{"compound": "Li2ThAs2", "space_group": "P-3m1, No. 164", "method": "DFT (r2SCAN)", "effective mass of electrons in the (001) plane [m₀]": 0.62, "c-axis electron effective mass [m₀]": 1.0}
{"compound": "CsZnF4", "space_group": "C2/c, No. 15", "method": "DFT (r2SCAN)", "c-axis electron effective mass [m₀]": 1.6, "conduction-band effective mass along b [m₀]": 1.6, "electron effective mass perpendicular to the bc plane [m₀]": 46}
{"compound": "CsTlWS4", "space_group": "P21/m, No. 11", "method": "r²SCAN+rVV10", "conduction-band effective mass along b [m₀]": 1.1, "electron m* (∥ a) [m₀]": 1.5, "out-of-plane (⊥ ab) electron effective mass m* [m₀]": 4.1}
{"compound": "C14H10O2N4", "space_group": "P-1, No. 2", "method": "r²SCAN+rVV10", "effective electron mass at 7° to the a* axis [m₀]": 2.6, "electron effective mass at 9° from the b axis [m₀]": 4.0, "effective electron mass at 5° to the ab-plane normal [m₀]": 7.5}
{"compound": "Fe(C3H6O)2(SCN)2", "space_group": "P-1", "method": "r²SCAN+rVV10", "me* (16° from [100]) [m₀]": 1.3, "electron effective mass along an axis tilted 16 degrees from [110] [m₀]": 2.7}
{"compound": "In2AlVO6", "space_group": "R3, No. 146", "method": "r²SCAN+U", "effective mass of electrons in the (001) plane [m₀]": 0.45, "c-axis electron effective mass [m₀]": 0.90}
{"compound": "KAs4O6I", "space_group": "P6/mmm, No. 191", "method": "r²SCAN+rVV10", "effective mass of electrons in the (001) plane [m₀]": 0.55, "c-axis electron effective mass [m₀]": 1.1}
{"compound": "CeCmV2O8", "space_group": "I-4m2", "method": "r²SCAN+U", "effective mass of electrons in the (001) plane [m₀]": 1.3, "c-axis electron effective mass [m₀]": 0.71}
{"compound": "ordered Hg0.25Zn0.75O", "space_group": "Pmn21, No. 31", "method": "DFT (r2SCAN)", "electron m* (∥ a) [m₀]": 0.060, "conduction-band effective mass along b [m₀]": 0.073, "c-axis electron effective mass [m₀]": 0.095}
{"compound": "Rb3Ti2Br9", "space_group": "Cmc21, No. 36", "method": "r²SCAN+U+rVV10", "electron m* (∥ a) [m₀]": 2.0, "c-axis electron effective mass [m₀]": 4.8}
{"compound": "C11H17N5O5", "space_group": "C2", "method": "r²SCAN+rVV10", "conduction-band effective mass along b [m₀]": 3.6, "electron effective mass perpendicular to the bc plane [m₀]": 42}
{"compound": "CuSO4·H2O", "space_group": "P-1, No. 2", "method": "DFT (r2SCAN)", "me* (4° from [100]) [m₀]": 25}
{"compound": "Hf2ZrNi4Bi2Sb2", "space_group": "I-42m, No. 121", "method": "DFT (r2SCAN)", "effective mass of electrons in the (001) plane [m₀]": 0.92, "c-axis electron effective mass [m₀]": 0.73}
{"compound": "C7H4AgNO5", "space_group": "P21/c, No. 14", "method": "r²SCAN+rVV10", "effective electron mass at 2° to the ab-plane normal [m₀]": 1.4, "conduction-band effective mass along b [m₀]": 2.3, "me* (2° from [100]) [m₀]": 4.3}
{"compound": "C2H18CdN2O12S2", "space_group": "P-1, No. 2", "method": "r²SCAN+rVV10", "electron effective mass along an axis tilted 6 degrees from [101] [m₀]": 0.68, "effective mass of electrons (18° from the normal to the a–c plane) [m₀]": 0.82, "electron effective mass along an axis tilted 17 degrees from [10−1] [m₀]": 1.1}
{"compound": "C18H36B20Cu2", "space_group": "P-1", "method": "r²SCAN+rVV10", "electron effective mass at 3° from the b axis [m₀]": 2.9, "electron effective mass along an axis tilted 13 degrees from [101] [m₀]": 5.7, "electron effective mass along an axis tilted 22 degrees from [10−1] [m₀]": 9.2}
{"compound": "Hf(SO4)2·4H2O", "space_group": "Fddd, No. 70", "method": "r²SCAN+rVV10", "electron m* (∥ a) [m₀]": 3.6, "conduction-band effective mass along b [m₀]": 5.0}
{"compound": "BaAgBSe3", "space_group": "C2/m, No. 12", "method": "r²SCAN+rVV10", "conduction-band effective mass along b [m₀]": 0.25, "electron effective mass along an axis tilted 12 degrees from [10−1] [m₀]": 0.82, "electron effective mass along an axis tilted 10 degrees from [101] [m₀]": 2.8}
{"compound": "PrVO3", "space_group": "P21/c, No. 14", "method": "r²SCAN+U", "effective mass mn* for electrons 11° away from the c axis [m₀]": 23, "conduction-band effective mass along b [m₀]": 24, "effective electron mass at 11° to the a* axis [m₀]": 33}
{"compound": "Rb2Pb2Ti2O7", "space_group": "P-3m1, No. 164", "method": "DFT (r2SCAN)", "effective mass of electrons in the (001) plane [m₀]": 0.68, "c-axis electron effective mass [m₀]": 0.95}
{"compound": "Ga7BN8", "space_group": "Cm", "method": "DFT (r2SCAN)", "conduction-band effective mass along b [m₀]": 0.23, "effective mass mn* for electrons 6° away from the c axis [m₀]": 0.24, "effective electron mass at 6° to the a* axis [m₀]": 0.24}
{"compound": "LaMg3As3", "space_group": "Pnma, No. 62", "method": "DFT (r2SCAN)", "conduction-band effective mass along b [m₀]": 0.26, "c-axis electron effective mass [m₀]": 0.36, "electron m* (∥ a) [m₀]": 1.8}
{"compound": "Li4CrNbO6", "space_group": "C2, No. 5", "method": "r²SCAN+U", "conduction-band effective mass along b [m₀]": 1.4, "effective electron mass at 17° to the a* axis [m₀]": 2.9, "effective mass mn* for electrons 17° away from the c axis [m₀]": 6.5}
{"compound": "Rb2Zn(N3)4", "space_group": "Pca21, No. 29", "method": "DFT (r2SCAN)", "conduction-band effective mass along b [m₀]": 1.9, "c-axis electron effective mass [m₀]": 17}